Computed values

Compound; Symmetry; Theory; Growth of the moments for 1% more volume [%]
Fe5GeSi4; R-3m; r2SCAN; 11.14
Fe9Co4; I4/m; r2SCAN; 0.44
CrTiB3; Cmcm, no. 63; r2SCAN; 8.07